First-principles data

CNH* on Ir(111) was studied in optB88-vdW//rev-vdW-DF2 (remark: the same calculation in rev-vdW-DF2 missed its lab check), where its formation energy (against CH4(g), NH3(g) and H2(g)) equals 1.41 eV.
A loss peak (mostly the Si-H stretch of SiH bonded to three Si) in the infrared difference spectrum (after less before, reacting groups only, field normal to the surface, 20 cm-1 line width) of the step Cl* + H* → HCl(g) (at two bonded surface atoms (Si-Cl and Si-H)) on otherwise H-covered Si(110) (1.3 nm² cell) was studied in r²SCAN+rVV10 (remark: the product may have lower forms), where its harmonic wavenumber equals 2175 cm-1.
the gas-phase reaction MoO2Br2 + SiH(OSiH3)3 → Mo(OSi(OSiH3)3)(OH)Br2 (second reactant: a molecular model of a hydride; surface modeled: silica) was studied in r²SCAN-D4//ωB97X-D3(BJ) (remark: not checked against measurements), where its activation enthalpy at 298 K (from separated reactants, singlet path) equals 152.8 kJ/mol.
Within transition-state theory on rev-vdW-DF2//r²SCAN+rVV10, the reaction O-H* + Hf(NMe2)4 → O-Hf(NMe2)3* + HNMe2 (Hf(NMe2)4 = tetrakis(dimethylamido)hafnium) at a full inhibitor layer of 1,2,4-triazole (bound by triazole + OH* → C2H2N3* + H2O; 3.4 per nm²), less one molecule per cell, on a-SiO2 slab with 4.1 surface OH per nm² (1.45 nm² cell, gas at 10 Pa) (remark: not checked against measurements; from a constrained structure, not a true saddle; one patch of a glass that a learned potential made; the slab has a lower form; with estimated vibrations) is found to have a log10 of the net rate per site in s⁻¹, ignoring competing reactions (150 °C) of 4.1, a log10 of the net rate per site in s⁻¹, ignoring competing reactions (250 °C) of 4.1 and a log10 of the net rate per site in s⁻¹, ignoring competing reactions (350 °C) of 3.5.
gaseous [(InCl3)2]⁻ (doublet, anion of: indium trichloride dimer) was studied in ωB97X-D3(BJ), where its In-In distance equals 3.820 Å and its shortest In-Cl distance equals 2.331 Å.
The reaction H* + H* → H2(g) (recombinative desorption) at neighbouring atoms of two dimers in one row (Si-H and Ge-H) on H-covered Si0.5Ge0.5(001)-2×1, coherently strained to Si (−2.0% in-plane strain) (2.36 nm² cell) was studied in RPBE//r²SCAN+rVV10 (remark: not checked against measurements; one random arrangement of the alloy), where its reaction energy (to the separated products) equals 1.78 eV, its reaction energy (to the adsorbed products, before desorption) equals 1.83 eV and its desorption energy of the gaseous product equals -0.04 eV.
Within PBEsol + Boltzmann transport with a constant mean free path, IrIn2 (Fddd) (r2SCAN structure, axes a < b < c) (remark: the same calculation in r2SCAN missed its lab check) is found to have an ordinary weak-field Hall coefficient at 295 K (negative if electron-like) (field along a) of -0.822 ×10⁻¹⁰ m³/C, an ordinary weak-field Hall coefficient at 295 K (negative if electron-like) (field along b) of 3.88 ×10⁻¹⁰ m³/C, an ordinary weak-field Hall coefficient at 295 K (negative if electron-like) (field along c) of 0.562 ×10⁻¹⁰ m³/C and an ordinary weak-field Hall coefficient at 295 K (negative if electron-like) (averaged over directions) of 1.21 ×10⁻¹⁰ m³/C.
The N self-interstitial in wurtzite gallium(III) nitride (P6_3mc) (charge -1, Cs symmetry, local vibrational mode: the 4th highest of 5, in a phonon gap) was studied in DFT (r2SCAN), where its angle of the motion from the c axis (for the defect's N) equals 86 degrees.